Simulation summary

MoPt6Pd (space group P4/mmm), neutral V(Mo), supercell size: 32 atoms, reference: pure elements
functional: r2SCAN+SOC
remark: doubtful: it includes the strain energy of another functional's geometry
formation energy: 1.53 eV

Rh6BSn4 (space group P63/mmc), neutral Sn vacancy (site 1 of 3), 44-atom cell, from the pure elements
functional: vdW-DF-cx
remark: doubtful: it includes the strain energy of another functional's geometry
formation energy: 3.70 eV

Cs3PdH5 (space group P4/mbm), neutral V(Cs) (10-fold site), supercell size: 36 atoms, reference: pure elements
functional: SevenNet-l3i5 (machine-learned potential)
formation energy: 1.20 eV

Mg6Ag2Ga (space group P-3m1), neutral Mg vacancy (next to 3 Ag, 1 Ga and 10 Mg), 36-atom cell, from the pure elements
functional: DFT (PBEsol)
remark: doubtful
formation energy: 0.31 eV

RbKAgP (space group Amm2), neutral P(Ag), supercell size: 32 atoms, reference: pure elements
functional: PET-OMAD-S (machine-learned potential)
formation energy: 0.60 eV

LiTaRuSi (space group F-43m), neutral Si vacancy, 32-atom cell, from the pure elements
functional: r2SCAN meta-GGA
formation energy: 5.08 eV

Pt2Pd9Ag (space group P4/mmm), neutral O interstitial, 24-atom cell, from the pure elements
functional: DFT (PBEsol)
formation energy: 1.26 eV

TiV2Sb (space group P42/mmc), neutral vanadium-on-Ti antisite, supercell size: 32 atoms, reference: pure elements
functional: PET-OMAD-S (machine-learned potential)
formation energy: 0.19 eV

CdSb2 (space group I4122), neutral Cd(i), Cd-rich limit, 24-atom supercell
functional: PET-MAD-S 1.6 (machine-learned potential)
formation energy: 0.46 eV

InGaAl2N4 (space group Pm), neutral Al vacancy (site 3 of 4), 32-atom cell, from the pure elements
functional: DFT (PBEsol)
remark: doubtful: the cell, or its vacuum, may be too small for this result
formation energy: 8.49 eV

Ru2NiCuAl2 (space group P4mm), neutral Ni vacancy, 24-atom cell, from the pure elements
functional: PET-OMat-S (machine-learned potential)
formation energy: 1.13 eV

Mg3Y2Co2 (space group Cmmm), neutral Y(Co), supercell size: 35 atoms, reference: pure elements
functional: DFT (PBEsol)
remark: doubtful: the cells may be in different spin or electronic states, so their differences needn't come from the stated change
formation energy: 1.86 eV

Ga2Al2B3P7 (space group Cm), neutral B vacancy (site 1 of 3), 42-atom cell, from the pure elements
functional: DFT (PBEsol)
remark: doubtful
formation energy: 2.47 eV

Nb3As2P (space group Imm2), neutral P(As) (site 2 of 3), supercell size: 36 atoms, reference: pure elements
functional: BEEF-vdW
remark: doubtful: it includes the strain energy of another functional's geometry
formation energy: -0.65 eV

Sn3Ge4 (space group Cm), neutral V(Sn) (site 1 of 6), Ge-rich limit, 42-atom supercell
functional: DFT-LDA
remark: doubtful: it includes the strain energy of another functional's geometry
formation energy: 1.71 eV

Pb2CdSe2Te (space group P-3m1), neutral H(i), supercell size: 24 atoms, reference: pure elements
functional: DFT-LDA
remark: doubtful: it includes the strain energy of another functional's geometry
formation energy: 0.82 eV

NbSn2S6 (space group R-3), neutral Li(i), supercell size: 36 atoms, reference: pure elements
functional: HSE06+D3(BJ)
remark: doubtful: it includes the strain energy of another functional's geometry
formation energy: -2.77 eV

SrVP2O8 (space group C2/m), neutral Va(Sr), supercell size: 48 atoms, reference: pure elements
functional: HSE06 hybrid DFT
remark: doubtful: it includes the strain energy of another functional's geometry
formation energy: 10.53 eV

ordered Cd0.5Hg0.5Se (space group I-42d), neutral V(Cd), supercell size: 32 atoms, reference: pure elements
functional: HSE06 hybrid DFT
remark: doubtful: it includes the strain energy of another functional's geometry
formation energy: 4.04 eV

Ba3ZrCr2O9 (space group P-3m1), neutral V(Ba) (site 1 of 2), supercell size: 30 atoms, reference: pure elements
functional: DFT (PBEsol)
formation energy: 6.73 eV

AuSbS2 (space group P-1), neutral Sb(S) (2-fold site), supercell size: 32 atoms, reference: pure elements
functional: DFT (PBEsol)
formation energy: 1.36 eV

Ba2CdBi2 (space group Cmc21), neutral Ba vacancy (7-fold site), 30-atom cell, from the pure elements
functional: DFT (PBEsol)
formation energy: 3.61 eV

MnPt3O6 (space group Cmmm), neutral O vacancy (4-fold site), 30-atom cell, from the pure elements
functional: r2SCAN meta-GGA
remark: not the ground state
formation energy: 2.86 eV

In7GaP5As3 (space group P3m1), neutral In vacancy (site 1 of 7), 48-atom cell, from the pure elements
functional: SevenNet-l3i5 (machine-learned potential)
formation energy: 2.79 eV